Calculated properties

| Compound | Space group | Theory | Result |
|---|---|---|---|
| ScMgMo | P4/nmm, tetragonal | r2SCAN | resistivity times mean free path along worst axis 22.9 ×10⁻¹⁶ Ω m² |
| La3Ga4Al2 | C2/m, monoclinic | r2SCAN | resistivity times mean free path along worst axis 28.9 ×10⁻¹⁶ Ω m² |
| Zr2WSi2 | P4/mbm, tetragonal | r2SCAN | resistivity times mean free path along worst axis 33.5 ×10⁻¹⁶ Ω m² |
| Sr2Mg3Bi4 | Cmce | r2SCAN+rVV10 | resistivity times mean free path along worst axis 198 ×10⁻¹⁶ Ω m² |
| Sr2Rh4InSn3 | P-4m2, tetragonal | r2SCAN | resistivity times mean free path along worst axis 30.3 ×10⁻¹⁶ Ω m² |
| Ca2CoB10 | Pbam, orthorhombic | r2SCAN | resistivity times mean free path along worst axis 394 ×10⁻¹⁶ Ω m² |
| Sc6MnSn2 | P-62m, hexagonal | r2SCAN | resistivity times mean free path along worst axis 64.6 ×10⁻¹⁶ Ω m²; spin polarisation of current -15 % |
| NiAs-type aluminum monophosphide | P63/mmc, hexagonal | r2SCAN | resistivity times mean free path along worst axis 55.1 ×10⁻¹⁶ Ω m² |
| Tb2Ni3B6 | Cmmm, orthorhombic | r2SCAN | resistivity times mean free path along worst axis 25.4 ×10⁻¹⁶ Ω m²; spin polarisation of current 9 % |
| Ca3Zn3Ga2 | Cmcm, orthorhombic | r2SCAN | resistivity times mean free path along worst axis 33.1 ×10⁻¹⁶ Ω m² |
| Sc2Ga9Al | P4/mmm, tetragonal | r2SCAN | resistivity times mean free path along worst axis 13.9 ×10⁻¹⁶ Ω m² |
| hafnium tin carbide MAX phase | P63/mmc, hexagonal | r2SCAN | resistivity times mean free path along worst axis 22.5 ×10⁻¹⁶ Ω m² |